First-principles data

## Al(Me-amd)Cl2 on Al3Sc(111), mixed Al/Sc termination, Me-amd: N,N'-dimethylacetamidinate
detailed balance with unit sticking on optB88-vdW//rev-vdW-DF2 results
remark: the same calculation in rev-vdW-DF2 missed its lab check on binding energies; a pose with a barely broken bond is lower; some starts fell apart, so it may be short-lived
log10 k_des (s⁻¹) at 200 °C: 3.0
log10 k_des (s⁻¹) at 300 °C: 5.7
log10 k_des (s⁻¹) at 400 °C: 7.7

## an isolated pair of neutral Mn and Lu atoms, lowest electronic state found, relative to the separate atoms
scalar-relativistic CCSD(T) results
remark: not checked against measurements; less sure, as one determinant describes the pair poorly
interatomic potential at 1.6 Å: 7.020 eV
interatomic potential at 1.8 Å: 3.192 eV

## N_O defect in a-In-Ga-Zn-O with a cation ratio of In:Ga:Zn = 3:1:2, original local environment of the O site: 2 Zn at 1.93 and 2.22 Å, 2 In at 2.17 and 2.26 Å
DFT (r2SCAN) results
remark: a learned potential made the glass; not checked against measurements, and a related check on crystals missed; one site in one model
(1+/1−) level relative to the valence band maximum: 0.63 eV

## monoclinic ZrO2 (P21/c) alloyed with Al and Ta at 3.12% and 3.12% of the metal sites, respectively, stress-free, Zr30AlTaO64 SQS supercell, one configuration
r2SCAN+rVV10 results
average Born effective charge of Al: 3.54 e
average Born effective charge of Zr: 5.29 e
average Born effective charge of Ta: 6.27 e
average Born effective charge of O: -2.63 e

## Ru (P6_3/mmc, hexagonal), Ti_Ru at the prismatic ⟨a⟩ edge dislocation, Burgers vector b = 1/3⟨11-20⟩, dislocation line ∥ [0001], glide plane (1-100), defect spacing along the line 8.5 Å
DFT (PBEsol) results
nearest-neighbor distance of Ti in the bulk: 2.64 Å
q_Löwdin(Ti), bulk: 0.34 e

## gas-phase dissociative electron attachment e⁻ + AlCl3(NCMe) → AlCl2(NCMe)⁻ (as loosely held pieces) + Cl, NCMe: acetonitrile
PBE0-D3(BJ)//ωB97X-D3(BJ) results
remark: not checked against measurements
thermochemical reaction threshold ΔE(0 K): 3.34 eV

## gaseous Ta(NEt)Cl3⁻, doublet, anion of: trichloro(ethylimido)tantalum
ωB97X-D3(BJ) results
ZPE correction: 2.007 eV

## Al-Lu compound Al2Lu (Fd-3m, cubic), Lu antisite on the Al site (Lu_Al)
RPBE + defect scattering theory results
remark: not checked against measurements
specific residual resistivity (dilute limit): 35.1 μΩ cm per at.%

## the aqueous cleavage of the Si-Si bond of SiH(SiH3)F-SiH3 (a cluster model of silicon) by OH⁻, 3 further explicit waters, etchant at 1 mol/L, associative path
r2SCAN-D4/SMD//B3LYP-D4 results
remark: this method missed its lab check; the change with temperature is unreliable; rough, as its top isn't a saddle
log10 k (Eyring, per bond, k in s⁻¹, 80 °C, 1 M etchant): 6.4

## w-AlN, Mg replacing Al (Mg_Al), charge state -1, free-carrier scattering neglected, defect concentration 1 × 10²⁰ cm⁻³, directionally averaged
PBEsol (partly with r2SCAN force constants) + T-matrix and Boltzmann transport results
remark: the same calculation in r2SCAN missed its lab check on dopants that give free carriers; the defect's scattering is probably a little low
lattice thermal conductivity at room temperature with defect scattering from force-constant changes only: 242 W m⁻¹ K⁻¹

## alpha-Al2O3, vacancy-N pair (V_O–N_O), at the energy minimum of the migration path
DFT (PBEsol) results
remark: a rival form or path lies close; not checked against measurements
P_min (q = -1, E_F at VBM), lowest principal value of the elastic dipole tensor P_ij (P > 0 for expansion): -2.2 eV
middle principal elastic dipole moment at charge -1, Fermi level at VBM (sign convention: positive expands the crystal): 3.0 eV
maximum principal elastic dipole, charge -1, E_F − E_VBM = 0 (positive for expansion): 8.0 eV

## Nb3AsTe3 (P63/m), r2SCAN structure
DFT (PBEsol) results
ρλ along the a axis at constant λ: 71.4 ×10⁻¹⁶ Ω m²
product of bulk resistivity and electron mean free path for current along c, with constant mean free path: 29.1 ×10⁻¹⁶ Ω m²
resistivity scaling figure of merit ρλ (constant-λ approximation, from orientation-averaged σ): 48.1 ×10⁻¹⁶ Ω m²

## amorphous InGaZnO4, O atom (bonded to 2 Ga and 1 Zn; 3.37 Å from the defect) at an O vacancy holding one H (charge -1; as H on metal; the missing O was bonded to 1 In and 3 Zn; nearest metals Zn at 1.7 Å, Zn at 1.9 Å, Zn at 2.6 Å, In at 3.1 Å and Ga at 3.3 Å)
DFT (r2SCAN) results
remark: such values missed their lab check; a learned potential made the glass; metals trap two of the electrons, and in HSE06 such forms are almost never as stable as charge +1
¹⁷O QCC (C_Q): 4.81 MHz
asymmetry parameter η of the electric field gradient tensor: 0.11

## Y-substituted wurtzite Al0.83Sc0.17N (2.08% cation-site substitution), stress-free, Al39Sc8YN48 SQS supercell, one configuration
hybrid DFT (HSE06) results
remark: not checked against measurements
cell length a: 3.194 Å
c-axis length: 5.018 Å

## GeO2 glass, reaction Ge-O + HF → Ge-F + H-O of one molecule with one Ge-O bond, at one 1.77 Å bond picked for a low product, with the attacked Ge bonded to 4 O, and the leaving O to 2 Ge at an angle of 114° to the bond, with the molecule beside it, before it reacts
r2SCAN+rVV10 results
remark: a learned potential made the glass
partial charge of the attacked germanium from Bader analysis: 2.57 e
Bader charge q(O) of the leaving atom: -1.19 e
Bader charge on the F atom of the molecule: -0.74 e
Bader effective charge of the H atom that undergoes transfer: 0.70 e

## process CdO(g) + e⁻ → Cd⁺(g) + O(g) + 2e⁻
r2SCAN-D4//ωB97X-D3(BJ) results
remark: not checked against measurements; the neutral has a lower form
thermochemical reaction threshold ΔE(0 K): 9.94 eV

## an extra Mg atom in amorphous Al2SiO5, charge 0, mean over cells' lowest sites
PBEsol on r2SCAN geometries results
remark: not checked against measurements; a learned potential made the glass
solution energy with respect to elemental bulk Mg: -0.19 eV
solution energy (atomic Mg reference): -1.90 eV

## the gas-phase protolysis MoO2F2 + N2H4 → MoO2(NH2NH)F + HF
CCSD(T)//ωB97X-D3(BJ) results
remark: the same calculation in ωB97M-V missed its lab check on activation energies; the saddle lies below the separated products; its basis overbinds saddles with such heavy atoms, so the barrier is probably too low
activation enthalpy at 298 K relative to the separated reactants on the singlet surface: -2.1 kJ/mol

## SiO2 on relaxed Si0.5Ge0.5(001), Si atom (bonded to 1 O at 1.66 Å, 2 Si at 2.38 to 2.44 Å and 1 Ge at 2.40 Å; 0.7 Å into the Si0.5Ge0.5 from the interface) in a stack
HSE06 ΔSCF results
remark: atoms' shifts narrowly missed their lab check; one small model of the interface; the alloy is an ordered stand-in; the frozen core made Si's shifts 12% too large in test molecules
E_B − ⟨E_B⟩ for Si 2p (average taken inside the Si0.5Ge0.5): 0.95 eV

## unmodified WO3(001) in the monoclinic phase, ordered monolayer of the amine C18H39N (R-NH2 → RNH2*, R = octadecyl)
optB88-vdW on rev-vdW-DF2 geometries results
remark: this kind of calculation missed its lab check
coverage Γ with the lowest energy per adsorbed molecule (1.84 or 3.69): 3.69 molecules/nm²

## single Rh adatom on the Rh_0.75Ti_0.25 surface alloy on Rh(111) (alloyed in the top layer only)
r2SCAN+rVV10 results
remark: this method missed its lab check on metal adatoms; the program warned about an electronic state; the slab's magnetism may be an artefact; the added element's arrangement is assumed
adsorption energy referenced to the isolated gas-phase atom (negative if bound): -4.845 eV

## gas-phase reaction Co(Me-amd)2 → CoH(Me-amd) + CH3NC(CH3)NCH2, Me-amd: N,N'-dimethylacetamidinate
r2SCAN-D4//PBE0-D3(BJ) results
remark: not checked against measurements; a ground state's spin is unsure
molar enthalpy of reaction at 298 K: 271.5 kJ/mol

## amorphous HfO2 layer between (001)-oriented Ti3AlC electrodes, Al atom (bonded to 8 Ti at 2.65 to 2.92 Å and 1 Hf at 3.13 Å; in the electrode's outer plane) in a stack
LAK ΔSCF on r2SCAN geometries results
remark: atoms' shifts narrowly missed their lab check; one small model of the interface; the stack's own moments are left out; the frozen core made Al's shifts 12% off in test molecules
Al 2p binding energy shift relative to the average peak position in the electrode interior: -0.41 eV

## fcc Cu, substitutional Zn impurity (Zn_Cu)
DFT (r2SCAN) results
remark: the same calculation in PBEsol missed its lab check
trace of the relaxation volume tensor: 1.9 Å^3
rate of change of formation energy with (111) in-plane biaxial tensile strain: -25 meV/%
slope of defect formation energy vs. axial tensile strain, uniaxial stress in the [100] direction: -3 meV/%